Computed values

GGA-PBEsol run on Sc2AlB3N6 in P31m, #157 finished: hole effective mass mh* harmonically averaged over directions = 1.245 m0, max. Γ phonon freq. (computed cell) = 1070 cm^-1
HSE run on Zr4Pd2BiSb5 in I-42m, #121 finished: calculated Eg = 0.0 eV
rVV10 run on Cu2CrS4 in P-42m, #111 finished: elastic modulus C44 = 6.58 GPa, polycrystalline Poisson's ratio ν (Hill average) = 0.287
r²SCAN run on ScVAu4 in P4/mmm, #123, neutral vacant vanadium site, 24-site supercell, all Δμ = 0 relative to the elemental phases finished: defect formation energy = 1.2 eV
PET-MAD-S 1.6 (machine-learned potential) run on FrGaP in Immm, #71 finished: atomic volume = 34 Å3/atom
GGA-PBEsol run on Cd3ZnS2Te2 in P3m1, #156, (11-20)-oriented surface, 8.5 Å thick layer finished: conduction band minimum below the vacuum level = 4.0 eV
r2SCAN+D3(BJ) run on BaIrSbO6 in P312, #149, (11-20)-oriented surface, 5.3 Å thick layer (remark: doubtful: it includes the strain energy of another functional's geometry) finished: surface energy γ = 1.0 J/m²
OFR2 run on V5Ru in Cmmm, #65 (remark: doubtful: it includes the strain energy of another functional's geometry) finished: enthalpy of formation = -0.2 eV/atom
r²SCAN run on WCrB2 in I41md, #109, (110)-oriented surface, 4.3 Å thick layer finished: work function = 4.8 eV
revM06 run on ordered Cd0.875Zn0.125S in Imm2, #44, Hg dopant on a Cd site (site 3 of 4), 1 in every 14 substituted finished: calculated largest Eg near the Fermi energy = 2.572 eV, calculated E_LUMO − E_HOMO = 2.572 eV
TM run on Sc2CoGa in Fm-3m, neutral Sc-on-Ga antisite, 32-atom cell (remark: not the ground state) finished: density of electronic states g(E) within roughly 0.4 eV on either side of the Fermi level = 0.693 states/eV per atom, spin polarisation of the electronic states near the Fermi level = 1.35 %, net μ_spin per cell = 6.64 μB, highest spin moment of any atom = 1.373 μB
MS0 run on Ru4IrNiAl6 in P4mm, #99 finished: density of electronic states g(E) within roughly 0.4 eV on either side of the Fermi level = 0.503 states/eV per atom
PBEsol+U run on K2H2VOF5 in C2/c, #15, neutral vacant vanadium site, periodic cell with 44 atoms finished: net μ_spin per cell = 3 μB, highest spin moment of any atom = 1.024 μB
GGA-PBEsol run on CsCuF3 in P4/mbm, (101) surface, 6.7 Å film finished: highest spin moment of any atom = 0.477 μB
SCAN+rVV10 run on Ca2HfZrSb4 in P2/m, neutral Zr-on-Hf antisite, 32-atom cell finished: density of electronic states g(E) within roughly 0.4 eV on either side of the Fermi level = 0.235 states/eV per atom
r²SCAN run on m-ZrO2, Ru dopant on a Zr site, 1 in every 8 substituted finished: net μ_spin per cell = 2 μB, highest spin moment of any atom = 1.249 μB